Computed values

compound & symmetry & method & result \\
\hline
InGa3As4 & Amm2 & hybrid DFT (HSE06) & average volume per atom 24.3 Å3/atom \\
AgPdTi$_{4}$ & Cmmm & HISS+SOC & calculated VBM–CBM gap 0.00 eV \\
Pt$_{3}$Re & I4/mmm & DFT (PBEsol) & formation energy per atom -0.07 eV per atom \\
In2AlGaSe4 & I-42m & DFT (r2SCAN) & calculated density 5.113 g/cm3; mean distance to the closest neighbouring atom 2.596 Å; a 8.149 Å; lattice parameter c 6.283 Å; average distance from the Se site to its 2 nearest neighbors 2.421 Å \\